Relaxed structures from a DFT study of an O vacancy holding one H in amorphous In-Sn oxide (In:Sn = 5:1)

They can include metastable forms and reference structures, such as a clean host or a free molecule. Learned potentials proposed many of the starting structures, and made any amorphous part.

A periodic cell (HIn50O94Sn10, charge +1), relaxed in r2SCAN:
155
Lattice="12.6613 0 0 0 12.6613 0 0 0 12.6613" pbc="T T T"
O 4.02 3.68 0.234
In 10.332 6.018 0.207
In 12.586 8.514 0.198
O 3.872 10.923 0.203
In 4.281 5.756 0.278
O 1.99 8.93 0.483
O 10.555 8.171 0.591
In 11.44 12.384 0.561
In 7.004 8.004 0.663
O 7.913 10.108 0.812
In 9.144 2.14 0.868
Sn 0.696 4.877 0.916
O 5.015 8.54 0.943
In 1.766 11.165 0.87
O 0.867 0.521 1.104
O 2.365 5.948 1.137
O 12.322 10.563 1.112
In 7.141 4.741 1.379
O 8.507 6.441 1.363
O 8.03 0.466 1.564
O 10.835 1.187 1.961
O 11.678 5.212 2.048
In 6.114 0.963 2.229
In 3.509 2.902 2.166
O 1.473 3.461 2.169
O 5.398 5.816 2.159
In 4.47 10.277 2.183
O 5.764 3.093 2.33
O 8.75 3.57 2.297
In 2.144 7.658 2.266
O 0.106 8.122 2.386
O 3.998 0.905 2.499
In 0.287 1.807 2.615
O 6.159 11.42 2.597
Sn 7.917 10.537 2.823
O 2.459 10.911 2.816
O 7.259 8.529 2.898
O 9.781 11.113 3.023
In 11.746 9.909 3.118
O 3.716 8.486 3.302
In 8.832 7.138 3.372
In 10.253 3.807 3.639
In 5.529 7.404 3.629
O 1.47 6.293 3.822
In 12.028 6.685 3.83
In 10.439 0.306 3.907
O 10.466 8.416 3.906
In 5.61 4.346 3.98
O 7.223 5.77 4.076
O 12.161 11.772 4.051
In 2.984 12.591 4.09
O 6.974 0.85 4.188
O 1.54 1.384 4.21
O 11.599 2.34 4.198
O 3.493 3.562 4.268
O 10.118 5.731 4.297
O 4.428 10.802 4.482
O 4.41 5.989 4.705
In 2.737 9.608 4.85
O 0.567 9.41 4.977
O 7.581 10.525 5.004
Sn 2.517 5.197 5.062
In 5.949 11.975 5.169
O 9.054 3.378 5.452
O 9.395 0.686 5.638
O 6.034 3.117 5.591
O 8.505 7.557 5.695
O 5.67 8.108 5.697
O 4.265 0.579 5.767
Sn 7.637 1.879 5.786
In 0.485 2.215 5.791
O 0.884 4.35 5.914
In 8.347 5.381 5.851
O 11.961 7.036 5.917
O 2.126 11.449 5.853
Sn 0.111 11.158 5.952
O 2.597 7.857 6.091
In 10.381 8.395 6.123
In 4.033 2.672 6.225
Sn 7.26 9.011 6.393
O 10.917 10.51 6.481
O 12.359 0.34 6.557
In 4.99 6.353 6.744
O 3.433 4.885 6.843
In 8.996 11.715 6.849
O 6.968 0.14 6.85
H 3.165 7.854 6.922
In 0.708 8.032 6.985
O 2.269 1.873 7.232
O 6.687 5.304 7.154
O 8.845 9.681 7.386
O 11.989 2.81 7.499
O 9.659 5.274 7.496
In 3.279 12.382 7.457
O 7.854 2.651 7.713
In 9.949 3.188 7.651
O 0.413 9.888 7.899
In 0.532 4.604 8.008
O 6.356 9.986 7.96
O 4.765 2.67 8.185
O 4.031 7.58 8.162
O 10.798 7.801 8.339
In 0.067 0.796 8.515
Sn 6.365 3.86 8.562
O 1.102 6.754 8.622
Sn 4.327 9.636 8.56
In 10.989 9.901 8.739
O 8.848 12.592 8.746
O 7.641 7.607 8.823
O 1.792 12.314 8.846
In 6.758 0.363 9.019
Sn 9.298 6.451 9.056
In 2.883 2.483 9.227
O 4.715 12.397 9.151
O 2.113 4.369 9.376
In 3.138 6.111 9.406
O 11.707 11.796 9.446
O 11.758 4.952 9.491
O 5.143 5.226 9.497
O 10.106 2.483 9.633
O 7.899 4.964 9.749
Sn 7.412 9.558 9.734
O 0.745 2.156 9.877
In 1.078 10.661 9.922
O 9.387 9.896 10.025
O 6.571 2.368 10.058
In 12.197 6.932 10.118
O 5.472 8.828 10.188
O 3.083 9.996 10.216
In 10.098 0.226 10.39
In 6.331 6.723 10.353
O 6.952 11.39 10.548
O 12.475 9.021 10.711
In 8.465 3.229 10.846
In 11.685 3.302 10.829
O 10.137 6.753 10.824
O 3.364 1.606 11.095
In 3.997 12.191 11.169
O 3.631 6.893 11.281
O 7.764 8.344 11.421
O 8.701 1.225 11.644
O 1.67 11.944 11.561
O 11.649 1.108 11.652
In 1.213 1.381 11.806
In 5.363 2.45 11.867
In 3.812 8.918 11.876
In 9.534 9.455 12.061
O 9.87 11.538 12.143
O 10.065 3.935 12.218
O 0.53 3.413 12.277
O 6.289 6.142 12.348
O 12.524 6.339 12.281
In 7.608 12.128 12.415
O 5.648 0.49 12.513
O 7.222 3.292 12.583

A periodic cell (HIn50O94Sn10, charge +1), relaxed in HSE06:
155
Lattice="12.6613 0 0 0 12.6613 0 0 0 12.6613" pbc="T T T"
O 4.058 3.684 0.247
In 10.354 6.021 0.21
In 12.589 8.515 0.186
O 3.851 10.928 0.184
In 4.288 5.755 0.282
O 10.567 8.177 0.533
O 1.979 8.933 0.5
In 11.442 12.385 0.552
In 6.999 8.007 0.66
O 7.915 10.116 0.82
In 9.149 2.147 0.865
Sn 0.71 4.879 0.895
O 5.023 8.575 0.935
In 1.755 11.17 0.863
O 0.851 0.531 1.091
O 12.315 10.571 1.12
O 2.374 5.943 1.156
In 7.154 4.747 1.388
O 8.52 6.441 1.364
O 7.992 0.515 1.547
O 10.82 1.16 1.959
O 11.709 5.252 1.997
O 1.48 3.442 2.132
O 5.422 5.831 2.15
In 3.52 2.91 2.161
In 4.458 10.3 2.163
In 6.122 0.981 2.286
O 5.778 3.108 2.35
O 8.771 3.574 2.285
In 2.125 7.651 2.276
O 0.098 8.126 2.389
O 4.018 0.933 2.525
In 0.285 1.808 2.611
O 6.154 11.422 2.561
Sn 7.88 10.505 2.829
O 2.478 10.958 2.794
O 7.249 8.502 2.888
O 9.727 11.1 3.038
In 11.73 9.903 3.118
O 3.697 8.504 3.288
In 8.824 7.116 3.38
In 5.502 7.408 3.617
In 10.213 3.784 3.683
O 1.462 6.287 3.84
In 12.021 6.691 3.821
In 10.405 0.281 3.89
O 10.445 8.416 3.897
In 5.615 4.345 3.996
O 7.233 5.745 4.088
O 12.11 11.754 4.066
In 2.992 12.61 4.1
O 6.964 0.836 4.225
O 1.516 1.367 4.209
O 11.592 2.341 4.176
O 3.495 3.546 4.261
O 10.138 5.721 4.273
O 4.42 10.831 4.476
O 4.396 5.982 4.679
In 2.731 9.637 4.837
O 0.574 9.441 4.949
Sn 2.51 5.158 5.037
O 7.508 10.495 4.969
In 5.941 11.973 5.205
O 9.029 3.38 5.464
O 9.377 0.663 5.625
O 6.026 3.093 5.586
O 8.505 7.549 5.701
O 5.682 8.078 5.683
O 4.259 0.57 5.799
Sn 7.632 1.872 5.813
In 0.469 2.202 5.791
O 0.897 4.324 5.921
In 8.325 5.383 5.874
O 11.96 7.093 5.895
Sn 0.111 11.157 5.945
O 2.12 11.457 5.85
O 2.595 7.926 6.105
In 10.37 8.418 6.12
In 4.037 2.665 6.245
Sn 7.252 9.01 6.369
O 10.941 10.513 6.523
O 12.381 0.333 6.569
In 4.967 6.347 6.724
O 3.436 4.874 6.8
O 6.977 0.135 6.875
H 3.169 7.895 6.919
In 9.029 11.733 6.894
In 0.713 8.024 6.995
O 6.655 5.295 7.149
O 2.278 1.873 7.247
O 8.842 9.693 7.315
O 11.974 2.807 7.486
O 9.641 5.278 7.506
In 3.291 12.339 7.472
O 7.859 2.674 7.712
In 9.951 3.208 7.68
O 0.425 9.868 7.907
In 0.559 4.57 8.012
O 6.374 9.938 7.968
O 4.769 2.702 8.196
O 4.03 7.561 8.155
O 10.787 7.8 8.337
In 0.091 0.773 8.519
Sn 6.368 3.871 8.576
O 1.103 6.739 8.619
Sn 4.332 9.609 8.568
In 11.029 9.882 8.771
O 1.801 12.289 8.844
O 8.848 12.616 8.764
O 7.661 7.597 8.855
In 6.758 0.355 9.045
Sn 9.307 6.459 9.058
In 2.893 2.476 9.229
O 4.717 12.43 9.184
O 2.152 4.367 9.347
In 3.148 6.118 9.426
O 11.701 11.802 9.445
O 11.796 4.932 9.482
O 5.154 5.235 9.515
O 10.1 2.501 9.647
O 7.903 4.958 9.742
Sn 7.411 9.545 9.743
O 0.743 2.148 9.866
In 1.104 10.642 9.92
O 9.389 9.874 10.005
O 6.578 2.374 10.06
In 12.211 6.911 10.116
O 5.48 8.809 10.188
O 3.069 9.929 10.211
In 10.101 0.234 10.397
In 6.348 6.718 10.353
O 6.988 11.379 10.55
O 12.485 9.015 10.694
In 11.683 3.306 10.827
O 10.161 6.702 10.809
In 8.468 3.239 10.856
O 3.345 1.623 11.103
In 4 12.224 11.187
O 3.604 6.887 11.306
O 7.773 8.36 11.435
O 11.649 1.106 11.649
O 1.666 11.943 11.557
O 8.709 1.234 11.653
In 1.202 1.381 11.794
In 5.382 2.455 11.871
In 3.796 8.912 11.886
In 9.519 9.479 12.059
O 9.87 11.547 12.138
O 10.071 3.94 12.215
O 0.533 3.424 12.255
O 6.283 6.168 12.345
O 12.555 6.354 12.258
In 7.598 12.143 12.424
O 5.639 0.488 12.458
O 7.221 3.32 12.579

A periodic cell (HIn50O94Sn10, charge +1), relaxed in r2SCAN:
155
Lattice="12.6613 0 0 0 12.6613 0 0 0 12.6613" pbc="T T T"
O 3.913 10.85 0.075
O 3.951 3.756 0.247
In 10.348 5.997 0.249
In 12.619 8.472 0.195
In 4.273 5.825 0.345
O 1.988 8.931 0.452
In 11.512 12.409 0.539
In 6.992 7.997 0.617
O 10.618 8.136 0.683
In 9.221 2.182 0.845
In 1.739 11.145 0.753
Sn 0.757 4.934 0.877
O 7.961 10.093 0.896
O 0.895 0.554 1.05
O 4.972 8.465 0.953
O 12.28 10.543 1.086
In 7.149 4.709 1.302
O 2.376 6.048 1.271
O 8.485 6.409 1.359
O 8.044 0.601 1.635
O 10.849 1.142 1.957
O 11.733 5.277 1.982
In 3.496 2.841 2.073
O 1.447 3.483 2.146
O 5.497 5.788 2.139
In 4.449 10.255 2.116
In 6.079 0.958 2.264
O 5.782 3.08 2.309
O 8.776 3.613 2.263
O 6.171 11.41 2.34
O 3.942 0.852 2.384
In 2.14 7.816 2.386
O 0.094 8.147 2.447
In 0.218 1.863 2.555
O 2.442 10.839 2.614
O 7.259 8.461 2.94
Sn 7.804 10.463 2.912
In 11.558 9.799 3.071
O 9.666 11.026 3.109
In 8.814 7.006 3.382
O 3.772 8.527 3.392
In 5.516 7.355 3.58
In 10.123 3.744 3.778
In 10.371 0.238 3.892
O 1.48 6.408 3.903
In 12.057 6.579 3.861
In 2.841 12.451 3.894
In 5.598 4.321 3.954
O 10.413 8.236 3.959
O 1.403 1.244 4.125
O 3.489 3.473 4.133
O 12.005 11.573 4.123
O 11.482 2.246 4.19
O 7.203 5.798 4.21
O 6.831 0.744 4.268
O 4.474 10.924 4.252
O 10.168 5.686 4.352
O 4.357 5.936 4.632
Sn 2.461 5.049 4.893
O 7.472 10.477 5.146
O 12.553 9.063 5.309
In 3.483 9.491 5.355
In 5.795 11.963 5.4
O 8.901 3.396 5.474
O 4.057 0.586 5.587
O 9.3 0.642 5.623
O 5.979 3.106 5.586
O 0.801 4.185 5.637
O 5.568 8.152 5.603
O 1.94 11.139 5.612
In 0.383 2.091 5.734
Sn 7.555 1.838 5.797
O 8.528 7.597 6.01
Sn 12.575 10.945 5.996
In 3.947 2.632 6.135
In 8.063 5.359 6.066
O 12.19 6.581 6.195
In 10.61 8.091 6.162
O 2.869 7.833 6.371
Sn 7.148 8.935 6.504
O 12.317 0.172 6.574
O 3.317 4.732 6.686
In 4.603 6.47 6.732
O 10.547 10.34 6.758
In 0.925 8.004 6.949
In 8.915 11.718 6.936
O 6.877 0.172 6.976
O 4.265 10.692 7.03
O 2.116 1.818 7.119
In 2.907 12.371 7.105
O 6.343 5.309 7.293
O 11.899 2.789 7.401
O 9.544 5.256 7.514
O 7.785 2.7 7.674
In 9.876 3.157 7.651
In 0.273 4.813 7.651
H 5.742 8.914 7.851
O 0.397 9.887 7.873
O 7.763 10.181 7.94
O 4.645 2.457 8.105
O 10.666 7.779 8.351
In 0.025 0.765 8.498
Sn 6.196 3.693 8.56
O 8.95 0.085 8.737
O 1.097 6.88 8.715
O 4.528 7.063 8.723
O 1.838 12.313 8.797
In 11.1 9.838 8.855
Sn 4.593 9.931 8.864
O 7.612 7.589 8.973
In 2.751 2.547 9.101
O 1.887 4.39 9.061
Sn 9.243 6.384 9.141
In 6.85 0.244 9.153
O 11.678 4.994 9.347
O 4.867 11.912 9.411
In 2.925 6.049 9.535
O 11.772 11.796 9.521
O 10.111 2.526 9.634
O 7.807 4.931 9.726
O 0.711 2.131 9.833
Sn 7.623 9.49 9.944
O 2.962 9.601 9.944
In 1.131 10.658 9.88
O 6.599 2.192 9.99
O 5.025 4.525 10.03
In 6.062 6.483 10.147
In 12.17 6.928 10.108
O 9.567 9.911 10.149
In 10.118 0.209 10.439
O 5.622 9.06 10.386
In 11.717 3.379 10.745
O 12.476 9.045 10.694
O 7.243 11.392 10.655
In 8.454 3.207 10.804
O 10.165 6.679 10.865
O 3.345 1.69 10.988
O 3.544 6.857 11.337
In 4.114 12.375 11.341
O 1.762 11.956 11.485
O 8.011 8.354 11.556
O 8.729 1.246 11.671
O 11.669 1.156 11.653
In 5.287 2.702 11.669
In 1.22 1.418 11.759
In 3.783 8.884 11.837
O 0.596 3.498 12.181
O 10.09 3.93 12.203
O 6.227 6.235 12.23
O 12.594 6.36 12.217
In 9.634 9.537 12.248
O 9.877 11.606 12.237
O 5.665 0.678 12.477
O 7.175 3.352 12.469
In 7.627 12.178 12.553

A periodic cell (HIn50O94Sn10, charge +1), relaxed in HSE06:
155
Lattice="12.6613 0 0 0 12.6613 0 0 0 12.6613" pbc="T T T"
O 3.9 10.857 0.065
In 10.358 5.995 0.23
In 12.628 8.46 0.176
O 3.99 3.754 0.266
In 4.272 5.819 0.333
O 1.983 8.931 0.465
In 11.515 12.404 0.537
In 6.973 7.99 0.609
O 10.631 8.126 0.613
In 1.724 11.133 0.743
In 9.231 2.181 0.853
Sn 0.76 4.929 0.852
O 4.979 8.508 0.947
O 7.956 10.112 0.903
O 0.878 0.554 1.04
O 12.274 10.541 1.095
In 7.148 4.694 1.337
O 2.375 6.033 1.257
O 8.479 6.398 1.339
O 8.027 0.621 1.628
O 11.752 5.314 1.926
O 10.849 1.126 1.959
In 3.501 2.872 2.085
O 1.444 3.465 2.115
O 5.507 5.817 2.129
In 4.444 10.269 2.115
In 6.089 0.978 2.29
O 5.801 3.108 2.346
O 8.787 3.6 2.265
O 3.968 0.901 2.409
In 2.132 7.785 2.382
O 0.095 8.152 2.45
O 6.165 11.413 2.377
In 0.223 1.853 2.555
O 2.473 10.905 2.587
O 7.245 8.454 2.933
Sn 7.792 10.448 2.91
In 11.568 9.804 3.096
O 9.639 11.023 3.125
In 8.799 6.993 3.351
O 3.748 8.534 3.386
In 5.494 7.365 3.583
In 10.096 3.729 3.803
In 12.04 6.597 3.834
In 10.35 0.229 3.883
O 1.468 6.36 3.88
O 10.369 8.251 3.927
In 2.857 12.48 3.887
In 5.594 4.335 3.984
O 1.394 1.247 4.133
O 3.476 3.491 4.146
O 11.976 11.592 4.13
O 11.486 2.261 4.178
O 7.205 5.798 4.222
O 6.825 0.763 4.287
O 10.161 5.681 4.277
O 4.463 10.927 4.274
O 4.356 5.941 4.639
Sn 2.456 5.056 4.913
O 7.437 10.469 5.143
O 12.534 9.122 5.252
In 3.472 9.503 5.368
In 5.79 11.98 5.396
O 8.892 3.402 5.49
O 4.05 0.599 5.588
O 9.284 0.624 5.611
O 5.977 3.097 5.59
O 5.559 8.142 5.615
O 1.932 11.146 5.595
In 0.373 2.092 5.737
O 0.822 4.193 5.725
Sn 7.559 1.84 5.815
O 8.507 7.613 6.049
Sn 12.575 10.957 5.99
In 3.953 2.639 6.149
In 8.053 5.368 6.077
O 12.123 6.669 6.071
In 10.577 8.135 6.126
O 2.844 7.842 6.361
Sn 7.125 8.952 6.496
O 12.355 0.169 6.586
O 3.324 4.742 6.684
In 4.601 6.47 6.744
O 10.533 10.344 6.765
In 0.883 7.98 6.893
In 8.909 11.719 6.949
O 6.881 0.172 6.98
O 4.24 10.716 7.047
O 2.13 1.83 7.133
In 2.874 12.377 7.072
O 6.34 5.285 7.296
O 11.895 2.752 7.413
O 9.531 5.265 7.521
O 7.803 2.702 7.675
In 9.891 3.191 7.68
In 0.392 4.688 7.754
O 0.381 9.857 7.843
H 5.696 8.92 7.854
O 7.738 10.175 7.942
O 4.66 2.465 8.108
O 10.664 7.771 8.339
In 0.035 0.741 8.513
Sn 6.217 3.674 8.567
O 1.076 6.81 8.645
O 8.956 0.072 8.746
O 4.549 6.995 8.741
O 1.837 12.282 8.776
In 11.101 9.82 8.853
Sn 4.599 9.993 8.876
O 7.598 7.588 9.005
In 2.79 2.506 9.126
O 1.991 4.367 9.127
Sn 9.228 6.411 9.124
In 6.869 0.241 9.163
O 11.748 4.941 9.358
O 4.89 11.94 9.444
O 11.765 11.781 9.509
O 10.102 2.54 9.646
In 2.904 6.099 9.555
O 7.826 4.93 9.719
O 0.729 2.116 9.826
O 2.975 9.604 9.937
In 1.138 10.638 9.864
O 6.628 2.176 9.99
Sn 7.615 9.492 9.953
O 5.091 4.47 10.07
In 6.086 6.428 10.136
In 12.167 6.902 10.078
O 9.567 9.871 10.143
In 10.117 0.199 10.444
O 5.619 9.113 10.375
O 12.507 9.014 10.659
O 7.278 11.4 10.661
In 8.461 3.218 10.821
In 11.708 3.352 10.768
O 10.177 6.62 10.829
O 3.346 1.672 11.011
O 3.499 6.874 11.359
In 4.137 12.386 11.367
O 1.73 11.937 11.482
O 11.673 1.136 11.637
O 8.002 8.375 11.572
O 8.752 1.256 11.687
In 5.312 2.713 11.667
In 1.215 1.399 11.752
In 3.786 8.894 11.836
O 0.59 3.482 12.179
O 10.096 3.923 12.212
O 6.192 6.269 12.209
O 12.622 6.361 12.178
O 9.888 11.603 12.23
In 9.616 9.548 12.253
O 5.679 0.691 12.474
O 7.179 3.385 12.469
In 7.633 12.197 12.555
